Simulation summary

PBE+D3(BJ) run on hexagonal InB7N8 (No. 187) (remark: doubtful) finished: DOS within ~0.4 eV of E_F = 0.060 states/eV per atom
PBEsol run on tetragonal GeZrO4 (No. 123), constrained to the HfZrO4 lattice finished: mean nearest-neighbour distance = 2.167 Å, mean Ge-site bond distance (CN = 8) = 2.158 Å
PBE run on BiIn2GaSe6 (R3), +1.8% shear strain between [11-20] and [0001] finished: mean nearest-neighbour distance = 2.687 Å, minimum distance from Se to its nearest neighbors = 2.627 Å, longest Se bond length in the first coordination shell = 3.038 Å
SevenNet-l3i5 (machine-learned potential) run on hexagonal ZnIn2HfO6 (No. 187) finished: G_VRH = 31.91 GPa, E_VRH = 89.26 GPa, C11 = 205.7 GPa, C12 = 176.9 GPa, C13 = 102.9 GPa, C33 = 175.2 GPa